Calculated properties

| Formula | Space group | Theory | Effective mass of electrons [m_e] |
|---|---|---|---|
| LiGaSeS | I212121 | HISS+SOC | 0.30 |